DFT results

compound  symmetry  system  method  remark  result
OH-terminated amorphous SiO2 (4.1 OH nm⁻²)  -  reaction O-[C3H9Si]* + AlEt3 → O-AlEt2* + [C3H9Si]Et (AlEt3 = triethylaluminium) at a full inhibitor layer of (dimethylamino)trimethylsilane (bound by SiMe3(NMe2) + H* → SiC3H9* + C2H7N; 2.8 per nm²), less one molecule per cell,, 1.45 nm² supercell  r2SCAN+rVV10  not checked against measurements; one patch of a glass that a learned potential made; the slab has a lower form  apparent barrier (transition state vs. separated reactants) 1.17 eV; surface reaction barrier starting from the adsorbed state 2.25 eV; energy change of reaction from isolated reactants to adsorbed products -1.41 eV; ΔE, separated reactants → separated products -1.10 eV
diamond cubic Si  Fd-3m, #227  indium substitutional neighboring a gallium substitutional, charge -1, spin 1/2, about C3v symmetry, nucleus: Si with 4 Si at 2.35 to 2.36 Å, 7.94 Å from the atom with the most spin, mean of 3 alike  DD-PBE0 on HSE06 geometries  the isotropic part lacks core polarization  ²⁹Si isotropic hf coupling (Axx + Ayy + Azz)/3 -8.28 MHz; anisotropic part b of the silicon-29 hyperfine interaction (where A∥ = a + 2b) -1.54 MHz
low-density a-InGaZnO4 (ρ = 5.24 g/cm³)  -  Zn atom (bonded to 5 O; 3.54 Å from the defect) at an O vacancy holding two H (charge 0; as two H on metals; the missing O was bonded to 2 Ga and 2 Zn; nearest metals Ga at 1.8 Å, Zn at 2.1 Å, Ga at 2.7 Å, Zn at 2.7 Å and Zn at 3.6 Å)  r2SCAN meta-GGA  such values missed their lab check; a learned potential made the glass; includes a lasting rearrangement of the glass  ⁶⁷Zn quadrupolar coupling constant C_Q 20.2 MHz; quadrupolar asymmetry parameter ηQ 0.40
O/Ru(10-10) with 17.4 O atoms nm⁻² adsorbed on the originally clean surface  -  removal of one surface atom as RuO3(g), 0.92 nm² surface cell  RPBE//r2SCAN+rVV10  not checked against measurements; a rebuilt layer, which a real surface needn't reach; an upper bound; r2SCAN+rVV10's magnetism here may be an artefact  removal energy at the easiest site found, with any ligands taken from the surface 3.14 eV
adsorbate-free Cu(111) against non-crystalline Si3N4 with 4.3 NH2 and 4.3 NH per square nanometre  -  initial uptake of tetrakis(tert-butoxo)hafnium after the inhibitor pyridine (100 Pa; a full layer wherever it stays), 10 Pa precursor partial pressure  transition-state theory on r2SCAN+rVV10 (no better than guessing on published processes)  this method missed its lab check on sticking probabilities; first steps on ideal surfaces, not a film's selectivity; one patch of a glass that a learned potential made; the slab has a lower form; this approach missed its lab check on selectivity; uptake on Cu(111) is rough  base-10 logarithm of the uptake rate on Cu(111) relative to Si3N4 at 150 °C -36.1; base-10 logarithm of the uptake rate on Cu(111) relative to Si3N4 at 250 °C -29.7
a-In-Ga-Zn-O (In:Ga:Zn = 5:1:3) containing an O_i defect  -  at a site where it rests at charge 0 as a peroxide ion, with O bonded to Ga at 1.92 Å, In at 2.46 Å, In at 2.61 Å, and O bonded to Zn at 2.11 Å, In at 2.15 Å  HSE06 (relaxed in HSE06)  a learned potential made the glass; not checked against measurements, and a related check on crystals missed; the RPA puts such levels lower in energy; one site in one model  (2-/0) thermodynamic transition level below the conduction band edge 0.79 eV
(0001)-oriented AlN with NH2 (θ = 0.75) and NH3 (θ = 0.25) preadsorbed on separate top Al atoms, plus HF adsorbed at an areal density of 8.0 × 10¹⁴ cm⁻²  -  removal of one surface atom as AlF3(g), 1.00 nm² surface cell  r2SCAN+rVV10  not checked against measurements; an upper bound; the polar slab has an unscreened field  removal energy at the easiest site found, with any ligands taken from the surface 7.36 eV
amorphous In-Ga-Zn oxide (In:Ga:Zn = 3:1:1)  -  O atom (bonded to 3 In and 1 Ga; 2.05 Å from the defect) at an O vacancy holding two H (charge +2; as one H on metal and a hydroxyl; the missing O was bonded to 2 In and 2 Zn; nearest metals In at 2.0 Å, Zn at 2.2 Å, In at 2.4 Å, Zn at 2.7 Å and Zn at 3.1 Å)  r2SCAN meta-GGA  such values missed their lab check; a learned potential made the glass  C_Q(¹⁷O) 2.89 MHz; quadrupolar asymmetry parameter ηQ 0.38
the reaction CHC* → C2* + H* on Mo(110)  -  -  optB88-vdW//rev-vdW-DF2  not checked against measurements  ΔE_rxn (species adsorbed separately) -0.14 eV
hydroxylated monoclinic HfO2(-111), with 2.3 terminal OH and 2.3 bridging OH per nm²  -  surface Hf atom (bonded to 6 O, and to S of the adsorbate; 1.8 Å below the adsorbate-free surface's top heavy atom) beside intact adsorbed PhSH, coverage 0.76 per nm²  PBEsol ΔSCF on r2SCAN+rVV10 geometries  its lab check passed, but had no case like this; less sure for a transition metal in a compound  hafnium 4f7/2 core-electron binding energy shift (ΔCEBE) from the same level in the substrate 0.04 eV
Sr-doped polar orthorhombic HfO2 (Pca2₁) with Sr on 3.12% of cation sites and charge-compensating vacancies on 1.56% of O sites  -  (001) film, +1% biaxial strain, Hf31SrO63 SQS cell, single domain, axis 1 = long axis, axis 3 ∥ P (fluorite reference)  r2SCAN+rVV10  not checked against measurements  stiffness matrix element C11 339 GPa; stiffness matrix element C22 380 GPa; stiffness matrix element C33 370 GPa; stiffness matrix element C23 117 GPa; stiffness matrix element C13 98 GPa; stiffness matrix element C12 119 GPa
gaseous TiCl3(OSiH3)  -  name: trichloro(siloxo)titanium  ωB97M-V//ωB97X-D3(BJ)  not checked against measurements  vertical ionization energy 11.44 eV; EA_v 1.92 eV; adiabatic electron affinity (EA_a) 2.67 eV
Si(001) surface covered with Si4O5N2  -  Si dangling bond (backed by three Si, a centre of the Pb family) near the interface, 0.9 Å into the Si from interface 1, total charge 0, reaction: Si• + H2 → Si-H + H  r2SCAN + transition-state theory with a kT/h prefactor  one path at one site in one model; the released atom ends up bonded, not free; the same calculation in HSE06 missed its lab check  log10 of the ZPE-corrected reverse rate constant in s⁻¹ at 125 °C 10.5; log10 of the ZPE-corrected reverse rate constant in s⁻¹ at 400 °C 11.7
gaseous Co(SiH3)(CO)2  -  name: dicarbonyl(silyl)cobalt  B2GP-PLYP-D3(BJ)//ωB97X-D3(BJ)  not checked against measurements; a ground state's spin is unsure; spin-contaminated  adiabatic IP (cation undergoes rearrangement) 7.13 eV; adiabatic electron affinity (EA_a) 1.32 eV
SiHOCH3(a) → SiOCH3(a) + H(a) on the Si-terminated (10-12) face of NbSi2  -  -  harmonic transition-state theory on RPBE//rev-vdW-DF2  -  base-10 logarithm of the per-site reverse rate constant in s⁻¹ at 300 °C and unit coverages 8.5
cubic NiSi2  Fm-3m, #225  unsupported (111) film with a thickness of 1.24 nm, made, 12-atomic-layer slab, both surfaces Si-terminated, unrelaxed spacing of 0.78 Å to the subsurface Ni layer, ordered H adlayer (8 atoms/nm²) on the top surface, T = 300 K, transport along [10-1]  r2SCAN meta-GGA  not checked against measurements  ballistic electrical conductance per unit width with a rigid -0.2 eV shift of the Fermi level 7.50 G₀/nm; ballistic electrical conductance per unit width with a rigid -0.1 eV shift of the Fermi level 7.21 G₀/nm; ballistic electrical conductance per unit width with a rigid +0.1 eV shift of the Fermi level 8.25 G₀/nm; ballistic electrical conductance per unit width with a rigid +0.2 eV shift of the Fermi level 8.47 G₀/nm
anatase TiO2 supercell of 8 formula units with 1 Gd and 1 Ta substituting for Ti  -  energetically most favorable arrangement found, stress-free cell (P1), referred to ideal anatase axes with a ≤ b, mechanically clamped single-domain response at 0 K  r2SCAN+rVV10 with PBEsol's Born charges and ε∞  this method missed its lab check; a very soft mode makes the permittivity uncertain along one axis; the cell is polar, so this may be a frozen ferroelectric's response  smallest principal component of the static permittivity tensor 22.0; middle eigenvalue of the static dielectric tensor 50.9; largest principal static dielectric constant 58.3
fcc iridium (001) junction containing 3.4 oxygen atoms per square nanometre at the interface  -  layers listed bottom to top, close-packed directions aligned  DFT (PBEsol)  the same calculation in r2SCAN missed its lab check; an idealized interface; the parted faces rebuild  work of separation W_sep at the weakest plane 5.01 J/m^2
isolated neutral Al–La atom pair  -  state: lowest found, ratio: interaction energy / unscreened nuclear repulsion energy  scalar-relativistic r2SCAN  not checked against measurements; r2SCAN's free La atom has a configuration that isn't the lowest in CCSD(T)  screening function Φ(R = 0.9 Å) 0.0162; screening function Φ(R = 1 Å) 0.0125; screening function Φ(R = 1.1 Å) 0.00984; screening function Φ(R = 1.2 Å) 0.00764; screening function Φ(R = 1.3 Å) 0.00574; screening function Φ(R = 1.4 Å) 0.00417
TiO2 (amorphous)  -  reaction Ti-O + H2 → Ti-H + H-O of one molecule with one Ti-O bond, product structure, from one representative bond of length 1.92 Å between the attacked Ti (bound to 6 O) and the departing O (bound to 3 Ti, at 97° and 155° to the bond)  r2SCAN+rVV10  a learned potential made the glass; reducing the cations instead may be far more favourable; the attacked bond doesn't fully break  Ti–O distance (attacked atom to leaving atom) 2.06 Å; Ti–H distance (attacked atom to the molecule's attacking atom) 1.69 Å; attacking hydrogen–transferred hydrogen separation 3.11 Å; O···H distance (leaving atom to transferred atom) 0.98 Å
gaseous CH2ClI  -  name: chloroiodomethane  ωB97M-V//ωB97X-D3(BJ)  -  I 5p character of the orbital vacated on vertical ionization 96 %; rms radius of the hole orbital for vertical ionization 1.5 Å
α-Al2O3  R-3c, #167  interstitial hydrogen atom neighboring oxygen-site carbon, charge -1, C1 symmetry, local vibrational mode: the 4th highest of 4, an asymmetric Al-C-Al stretch  r2SCAN meta-GGA  its lab check passed, but had no case like this; may lie within the host's longitudinal optical band  H→D isotope shift of the defect's harmonic vibrational frequency -6.3 cm⁻¹; harmonic H/D frequency ratio with the defect's H replaced by D 1.007; harmonic isotope shift ν(¹³C) − ν(¹²C) for substitution of the defect C atom -17.3 cm⁻¹
SiGe:Ga (F-43m, [Ga] = 1.5×10²¹ cm⁻³, 6.25% of the Si sublattice)  -  neutral dopants arranged periodically in an ordered alloy, fixed undoped r2SCAN cell, without spin-orbit interaction  HSE06 on r2SCAN geometries  this method missed its lab check  m*h,opt 0.343 m0; bare plasma energy 2.43 eV
amorphous In-Ga-O with In:Ga = 2:1  -  O atom (neighbours Ga at 1.84 Å (which has 4 O), In at 2.20 Å (5 O), In at 2.54 Å (6 O), In at 2.59 Å (5 O); 2.28 Å from the defect) at an O vacancy (charge +1; the missing O was bonded to 3 In and 1 Ga; nearest metals In at 1.9 Å, In at 2.1 Å, Ga at 2.2 Å, In at 2.7 Å and Ga at 3.3 Å)  LAK on r2SCAN geometries  a learned potential made the glass; this form is never the stable one in HSE06  s-channel spin population in the atom's projector augmented-wave sphere 0.005 electrons; p-projected spin density integrated over the atomic PAW sphere 0.054 electrons